First-principles data

| Compound | Symmetry | Case | Method | Remark | Surface energy [J/m2] |
|---|---|---|---|---|---|
| CoKNi₂O₆ (001) surface | Cmcm | spin polarization neglected | r2SCAN+U | may be polar | 1.06 |